Calculated properties

Calculations on Sc4AlBiN2 (Amm2) with r2SCAN yield a calculated bandgap of 0.00 eV. With vdW-DF-cx, we obtain for a Cl-on-I substitution (ClI) in a sheet of Au₂BrI (substituted fraction x = 1/9) (remark: doubtful) a conduction band minimum below the vacuum level of 3.09 eV. With r2SCAN, we obtain for the (010) surface of GaAlAsSb (Cm) (13.3 Å film) a calculated bandgap of 0.00 eV. Calculations on a neutral Pd interstitial in PdZn2F6 (P-31m) (27-atom cell) with r2SCAN (remark: doubtful: a missing or small moment may come from starting with too little spin, or none) yield an electronic DOS in a window of about ±0.4 eV centered on the Fermi energy of 0.219 states/eV per atom. With HSE06, we obtain for Mg₃La₃AuIn₂ (P6̄2m) an electronic DOS in a window of about ±0.2 eV centered on the Fermi energy of 0.616 states/eV per atom. With r2SCAN, we obtain for the (101) surface of PdZrAs2 (P4/nmm) (14.2 Å film) a work function of 4.85 eV. With r2SCAN+D3(BJ)-ATM, we obtain for Y₂CBr₂ (R3̄m) an electron effective mass of 0.55 m_0. Calculations on a neutral Ta vacancy (VTa) (next to 8 Ta) in Ta₅Rh (Cmmm) (36-atom supercell, Ta-rich conditions) with SevenNet-l3i5 (machine-learned potential) yield a ΔEf of 1.94 eV. Calculations on Cu₂ZnO₄ (R3m) with PBEsol+DMFT yield a highest long-lived on-site d-electron moment in the paramagnetic (PM) phase of 0.348 Bohr magnetons and a largest instantaneous d-electron local moment of 0.995 Bohr magnetons. With r2SCAN, we obtain for a slab model of the (001) surface of CrIr₂ (~8 Å slab cut parallel to {0001} of the hexagonal parent structure, with Au occupying the outermost Ir sites) a total magnetic moment per atom of 0.88 μB per atom. Calculations on a neutral Pt antisite on the Fe site (PtFe) in Cr₂FePt₉ (P4/mmm) (48-atom host supercell) with r2SCAN yield an average nearest-neighbor outward relaxation at the defect site of 0.040 Å and a maximum displacement of a host atom from its unrelaxed position of 0.041 Å. Calculations on Nb₂CSe₂ (R3̄m) with rVV10 yield an atomic volume of 17.9 A^3/atom. Calculations on a PtPS(001) slab (P2₁3) (slab thickness = 5.8 Å) with r2SCAN yield a mean nearest-neighbor separation of 2.204 Å, a slab thickness between the outermost nuclei of 3.941 Å and a shortest interatomic contact of 2.139 Å. With r2SCAN, we obtain for a neutral Zn vacancy (8-fold site) in La3Ag5Zn6 (C2/m) (28-atom cell) an electronic DOS in a window of about ±0.4 eV centered on the Fermi energy of 0.592 states/eV per atom. Calculations on Ba₃Pt₇Ga₂ (C2/m) with PBEsol (remark: doubtful: it relaxed to a cell whose proportions differ from the given one's by over 8%) yield an elastic constant C33 of 202.5 GPa, an elastic constant C44 of 44.99 GPa, a polycrystalline Poisson's ratio ν (Hill average) of 0.316, an isotropic aggregate VP of 3.763 km s⁻¹, a polycrystalline shear wave velocity of 1.952 km s⁻¹ and a Debye temperature from elastic constants of 240.6 K. With r2SCAN+SOC, we obtain for CeRuSi₃ (I4mm) (remark: doubtful: it includes the strain energy of another functional's geometry) an E_form of -0.73 eV per atom. With r2SCAN, we obtain for the (100) surface of Fe2Co5Si (Pbam) (9.6 Å film) an electronic DOS in a window of about ±0.2 eV centered on the Fermi energy of 0.481 states/eV per atom, a spin polarisation of the electronic states near the Fermi level of -27.47 % and a maximum spin magnetic moment on a single atom of 3.238 Bohr magnetons. With HSE03, we obtain for BeCdSe2 (P-4m2) a calculated maximum gap around the Fermi energy of 2.291 eV and a calculated energy separation between the highest filled and lowest empty states of 2.291 eV. With rMS-RPBEl, we obtain for the (11-20) surface of CoPtNiSi3 (R3m) (7.4 Å film) (remark: doubtful: the cells may differ in a second way, such as a distortion that only some of them made, so their differences needn't come from the stated change) a work function of 4.76 eV. With PBEsol, we obtain for CaSn₄Se₆ (Cmm2) an electronic DOS in a window of about ±0.4 eV centered on the Fermi energy of 0.447 states/eV per atom, a G_VRH of 18.00 GPa, a Hill-averaged Young's modulus of 48.37 GPa, a polycrystalline Poisson's ratio ν (Hill average) of 0.343, an isotropic aggregate VP of 3.680 km s⁻¹ and a polycrystalline shear wave velocity of 1.797 km s⁻¹. With vdW-DF2, we obtain for a CeAgSi₂(001) slab (Cmcm) (slab thickness = 8.3 Å) (remark: doubtful) a work function of 4.15 eV. Calculations on a slab model of the (100) surface of TiGeO₄ (ca. 9 Å thick, in the ordered crystal's own setting, outermost Ti sites occupied by Hf) with TM yield a conduction band minimum below the vacuum level of 3.67 eV. With HSE06, we obtain for the (100) surface of PtAl3 (Pnma) (3.4 Å film) a calculated bandgap of 0.00 eV. Calculations on a Ge-on-Ga substitution (GeGa) (site 2 of 2) in BaGa₄O₇ (Pmn2₁) (substituted fraction x = 1/16) with r2SCAN+rVV10 (remark: doubtful: it includes the strain energy of another functional's geometry) yield a substitution energy of 2.47 eV. With HISS, we obtain for a Li-on-Pd substitution (LiPd) in Nb₂Mn₃Pd (P6₃/mmc) (substituted fraction x = 1/6) (remark: doubtful: the average over energy may be far from the value at the Fermi level itself, and can even change the other way) an electronic DOS in a window of about ±0.4 eV centered on the Fermi energy of 0.658 states/eV per atom. Calculations on a Si-on-P substitution (SiP) in Ga₆N₃P₂As (C222) (substituted fraction x = 1/4) with r2SCAN+D4 yield a total spin moment ms of the cell of 0.925 Bohr magnetons and a maximum spin magnetic moment on a single atom of 0.135 Bohr magnetons. Calculations on Ca₂Pd₃Pt₃Al₄ (Cmmm) with PBEsol (remark: doubtful: the cell and its end members may not have kept one structure) yield a ΔH_mix relative to CaPt₃Al₂ (P6/mmm) and CaPd₃Al₂ (P6/mmm) of -9.301 meV atom⁻¹. With PET-OMat-S (machine-learned potential), we obtain for Hf₂Mo₂C₃ (C2/m) an E_form of -0.63 eV per atom. Calculations on an Al-on-In substitution (AlIn) (site 3 of 3) in Sc₃In₅ (Cmmm) (substituted fraction x = 1/20) with PBEsol yield a substitution energy of 0.15 eV. Calculations on a Sc₄CNO₂(100) slab (I4/mmm) (slab thickness = 6.7 Å) with SevenNet-0 (machine-learned potential) yield a surface energy γ of 1.01 J/m2. With PBEsol, we obtain for a MnRuCoGa(110) slab (F4̄3m) (slab thickness = 6.1 Å) a total magnetic moment per atom of 0.83 μB per atom. Calculations on a neutral Ir-on-Zn antisite in IrRh6Zn (P4/mmm) (32-atom cell) with HSE12s yield an electronic DOS in a window of about ±0.4 eV centered on the Fermi energy of 0.668 states/eV per atom.